When an O atom (bonded to 1 In and 2 Ga at 1.86 to 2.06 Å) in In-Ga-Zn oxide (amorphous, 1:2:1 metal atomic ratio) (quenched structure 3, no defects) is calculated with r2SCAN with semicore states (remark: such values missed their lab check; a learned potential made the glass), the ¹⁷O quadrupole coupling C_Q (eQV_zz/h) is 5.49 MHz.
When H2O adsorbed on a full inhibitor layer of benzotriazole (bound by benzotriazole + OH* → C6H4N3* + H2O; 2.1 per nm²) on amorphous SiO2 surface with an OH density of 4.1 nm⁻² (1.45 nm² supercell) is calculated with r2SCAN+rVV10 (remark: one patch of a glass that a learned potential made; the slab has a lower form), the closest approach of the molecule's O to any surface H atom is 1.53 Å, the closest approach of the molecule's H to any surface N atom is 1.81 Å, the closest approach of the molecule's H to any surface O atom is 1.89 Å and the net charge of the adsorbed molecule by Bader charge analysis is 0.01 e.
We ran r2SCAN meta-GGA on a Pd-for-Zr substitution in tetragonal zirconia and found that its minimum Pd–O interatomic distance in charge state -2 is 1.95 Å, its off-centre displacement of the Pd atom at charge -2 is 1.05 Å, its minimum Pd–O interatomic distance in charge state -3 is 2.07 Å, its off-centre displacement of the Pd atom at charge -3 is 1.01 Å, its minimum Pd–O interatomic distance in charge state -4 is 2.01 Å and its off-centre displacement of the Pd atom at charge -4 is 1.13 Å.
We ran ωB97M-V//r2SCAN+rVV10 on the reaction N-H* + HfCp(NMe2)3 → N-Hf(C5H5)(NMe2)2* + HNMe2 (HfCp(NMe2)3 = (cyclopentadienyl)tris(dimethylamido)hafnium) at a full inhibitor layer of 2,2,6,6-tetramethyl-3,5-heptanedione (enol) (bound by Hthd + NH2* → C11H19O2* + NH3; 1.7 per nm²), less one molecule per cell, on amorphous Si3N4 film surface with NH2 and NH site densities of 4.3 and 4.3 nm⁻², respectively (1.16 nm² supercell) (remark: not checked against measurements; its edge-sharing tetrahedra may be unusually reactive; one patch of a glass that a learned potential made; the reference layer relaxed to a lower form; the slab has a lower form) and found that its energy of the transition state with respect to the separated reactants is -0.10 eV, its transition-state energy relative to the adsorbed state is 0.97 eV, its transition-state destabilization by the inhibitor (positive if raised), inhibited minus uninhibited surface at their respective best sites is 0.44 eV, its reaction energy from the separated reactants to the adsorbed products is -0.69 eV and its E(separated products) − E(separated reactants) is -0.75 eV.
We ran r2SCAN+rVV10//rev-vdW-DF2 on the reaction iPr-amd* → CH3CH(CH3)NC(CH2)NCH(CH3)CH3* + H* on Ni/Si-terminated NiSi(111) (iPr-amd: N,N'-diisopropylacetamidinate) (remark: not checked against measurements) and found that its reaction energy with each species adsorbed separately is 0.03 eV.
When a Ni-for-In substitution in bixbyite indium oxide in Ia-3 (charge +1, on the In site with 6 O at 2.18 Å, atom: In with 6 O at 2.11 to 2.23 Å, 3.8 Å from the defect) is calculated with PBEsol ΔSCF on r2SCAN geometries (remark: such values missed their lab check, which had only other elements), the ΔE_B(In 3d) relative to the same site in the perfect lattice is 0.32 eV and the In 3d binding energy minus its site-averaged value in the defect-free lattice is 0.33 eV.
We ran DFT (PBEsol) on Gd-doped wurtzite Al0.75Sc0.25N with Gd on 12.5% of cation sites (stress-free, Al30Sc12Gd6N48 SQS supercell, one configuration, monodomain) (remark: the same calculation in r2SCAN+rVV10 missed its lab check) and found that its d33 is 27.7 pm/V, its d31 is -10.5 pm/V, its d15 is -3.5 pm/V and its d33,f with in-plane substrate clamping, along c is 13.89 pm/V.
When an O atom (bonded to 1 In, 1 Ga and 1 Zn; 3.62 Å from the defect) at an O vacancy (charge +2; the missing O was bonded to 1 In and 2 Ga; nearest metals Ga at 2.6 Å, In at 2.7 Å, Ga at 3.1 Å, Ga at 3.3 Å and Zn at 3.4 Å) in amorphous In-Ga-Zn oxide (In:Ga:Zn = 1:4:1) is calculated with r2SCAN meta-GGA (remark: such values missed their lab check; a learned potential made the glass; includes a lasting rearrangement of the glass), the ¹⁷O quadrupole coupling C_Q (eQV_zz/h) is 4.67 MHz and the quadrupolar asymmetry parameter η_Q is 0.49.
We ran optB86b-vdW on r2SCAN geometries on In migration by the vacancy mechanism in Al3Sc in Pm-3m (on Al's site, paired with a vacancy of Al) (remark: not checked against measurements) and found that its E_b(solute–vacancy), with E_b > 0 for attraction is 0.16 eV.
We ran r2SCAN+rVV10 on Pt on Al(111) in pseudomorphic registry (film thickness of 3 monolayers) and found that its workfunction is 5.82 eV, its shortest adlayer–Al(substrate) interatomic distance, first adlayer is 2.53 Å, its absolute Hirshfeld spin moment per atom of the top layer is 0.19 μ_B and its d-band center of the top layer relative to the Fermi level is -2.17 eV.
When a pair made of a P-site vacancy and a Ga-site vacancy in zincblende gallium phosphide (charge -3, spin 1/2, about Cs symmetry, nucleus: Ga with 4 P at 2.35 to 2.37 Å, 3.95 Å from the atom with the most spin, mean of 2 alike) is calculated with PBEsol on HSE06 geometries (remark: the isotropic part lacks core polarization), the Fermi contact term for ⁶⁹Ga is 160 MHz and the ⁶⁹Ga anisotropic hyperfine parameter b (A∥ = a + 2b) is 4.94 MHz.
We ran HSE06+rVV10 on r2SCAN+rVV10 geometries on one Ag atom on free-standing graphene with a six-atom hole (one ring) whose 6 rim atoms each carry one F (remark: the same calculation in r2SCAN+rVV10 missed its lab check) and found that its maximum binding energy over all sites, relative to the free atom (positive = bound) is 0.16 eV, its energy at the penetration transition state, referenced to the free atom is 2.28 eV, its energy at the most stable site relative to an adatom on the pristine sheet is 0.01 eV and its saddle-point energy for permeation through the sheet, relative to an adatom on the pristine sheet is 2.46 eV.
When the surface step RuH2(PF3)4(ads) → RuH(PF3)4(ads) + H(ads) on CsCl-structured RuSi(110) with mixed Ru/Si termination is calculated with r2SCAN+rVV10//rev-vdW-DF2 (remark: this method puts whole depositions too far uphill), the reaction energy with each species adsorbed separately is -0.18 eV.
We ran r2SCAN-D4//ωB97X-D3(BJ) on the gas-phase dissociative ionization e⁻ + HtBu-amd → (CH3)2CNC(CH3)NHC(CH3)3 + CH3⁺ + 2 e⁻ (parent molecule: N,N'-di-tert-butylacetamidine) and found that its thermodynamic threshold (T = 0 K) is 12.82 eV.
When an O atom (bonded to 1 In, 2 Ga and 1 Zn; 3.94 Å from the defect) at interstitial H (charge +1; as a hydroxyl; nearest metals In at 2.7 Å, Ga at 2.7 Å, In at 2.8 Å, In at 2.8 Å and Ga at 3.2 Å) in In-Ga-Zn oxide (amorphous, 4:2:3 metal atomic ratio) is calculated with r2SCAN meta-GGA (remark: not checked against measurements; a learned potential made the glass; without the cell's charged background, about 0.2 eV higher per unit of positive charge; with the core hole its sign may differ), the initial-state oxygen 1s core-electron binding energy minus its mean value in the film without defects is 0.29 eV and the initial-state O 1s core-level binding energy shift relative to the same atom in the defect-free structure is 0.22 eV.
When gaseous IrO3 (name: iridium trioxide) is calculated with ωB97M-V//ωB97X-D3(BJ), the energy change of the cation on relaxation from the neutral geometry is -0.30 eV and the anion relaxation energy (E_relaxed − E_neutral geometry) is -0.23 eV.
We ran DD-PBE0 on HSE06 geometries on F on C's site next to P on Si's site in 4H-SiC in P63mc (4H polytype, charge +1, spin 1/2, on the hexagonal site of Si and the quasi-cubic site of C, about C1 symmetry, nucleus: F with 2 Si at 1.77 Å, part of the defect, 2.58 Å from the atom with the most spin) and found that its isotropic ¹⁹F hyperfine coupling constant is 426 MHz, its anisotropic hf coupling A_aniso of ¹⁹F (A∥ = A_iso + 2A_aniso) is 38.9 MHz and its net unpaired spin inside the atomic Voronoi polyhedron is 0.069 electrons.
When Ti on Zn's site in ZnTe in F-43m is calculated with HSE06 hybrid DFT (remark: this method missed its lab check on levels), the ZPL (e⁻ capture at q = +1) is 1.68 eV, the lattice reorganization energy λ (e⁻ capture, initial q = +1) is 0.21 eV, the mean phonon energy of the q → q − 1 electron-capture transition with q = +1 is 20 meV, the S (Huang–Rhys, lower bound) for e⁻ capture at q = +1 is 10.4, the classical barrier for nonradiative electron capture in the +1 charge state is 2.54 eV and the peak photon energy emitted if electron capture by the +1 charge state is radiative is 1.47 eV.
We ran r2SCAN+rVV10 on the reaction Si-N + H2O → Si-OH + H-N of one molecule with one Si-N bond in amorphous SiOCN with 11 at.% H (Si40O40N18C10H14 model) (one site picked for a low product, d(Si–N) = 1.75 Å, CN(attacked Si) = 2 O + 2 N, CN(leaving N) = 3 Si, ∠Si–N–Si = 125° and 126° to this bond) (remark: this method missed its lab check on reaction energies; the glass is a bond-switching model) and found that its change in Gibbs free energy on reaction at 1 bar per gaseous species and 25 °C is -1.05 eV, its change in Gibbs free energy on reaction at 1 bar per gaseous species and 400 °C is -0.46 eV and its change in Gibbs free energy on reaction at 1 bar per gaseous species and 900 °C is 0.29 eV.
We ran r2SCAN meta-GGA on an O atom (bonded to 3 In and 1 Zn; 3.87 Å from the defect) at an O vacancy (charge 0; the missing O was bonded to 3 In and 1 Ga; nearest metals In at 1.4 Å, Ga at 2.1 Å, In at 2.3 Å, In at 2.6 Å and Zn at 3.3 Å) in amorphous In-Ga-Zn oxide (In:Ga:Zn = 3:2:1) (remark: such values missed their lab check; a learned potential made the glass; it may ionize in a larger cell) and found that its ¹⁷O quadrupole coupling C_Q (eQV_zz/h) is 3.86 MHz and its quadrupolar asymmetry parameter η_Q is 0.20.
We ran r2SCAN+rVV10 on the W(110)/w-Al0.75Sc0.25N(0001)/W(110) capacitor in short circuit (8 cation planes thick, ordered alloy with zigzag chains of the rarer cation, bcc W strained to fit the film, abrupt single-domain model, planes counted from the interface that the polarization points away from) (remark: not checked against measurements; the electrode is strained by up to 6.7%) and found that its out-of-plane polar cation–anion displacement δ_z in cation plane 7 is 0.57 Å and its out-of-plane polar cation–anion displacement δ_z in cation plane 8 is 0.61 Å.
When B on O's site in YAG (Y3Al5O12) in Ia-3d is calculated with DD-RSH-CAM, the ZPL energy for hole capture by the +2 charge state is 5.36 eV, the Franck–Condon relaxation energy on hole trapping by the +2 charge state is 1.87 eV, the peak emission energy E_em for hole capture at charge +2 (if radiative) is 3.49 eV and the emission bandwidth at 300 K for hole capture by a center of charge +2 is 0.98 eV.
We ran r2SCAN meta-GGA on a W-for-Si substitution in zincblende GeSi in F-43m (remark: this charge state isn't settled) and found that its Bader charge on W for defect charge state q = -1 is 0.47 e.
We ran scalar-relativistic Hartree-Fock on an isolated pair of neutral Ar and Fe atoms (lowest electronic state found, relative to the separate atoms) (remark: not checked against measurements) and found that its interaction energy at a separation of 0.2 Å is 8930.6 eV, its interaction energy at a separation of 0.25 Å is 5589.4 eV, its interaction energy at a separation of 0.3 Å is 3655.0 eV, its interaction energy at a separation of 0.35 Å is 2460.6 eV, its interaction energy at a separation of 0.4 Å is 1708.0 eV and its interaction energy at a separation of 0.45 Å is 1228.7 eV.